compound & symmetry & case & method & density of states within about 0.4 eV of the Fermi energy [states/eV per atom] \\
\hline
SrRuGe₃ & No. 107 & copper substitutional on ruthenium (CuRu), 1 in 5 & GGA-PBEsol & 0.456 \\